Computed values

Cu6GaSn (space group P-6m2) by LDA → average DOS within approximately ±0.4 eV of the Fermi level 0.300 states/eV per atom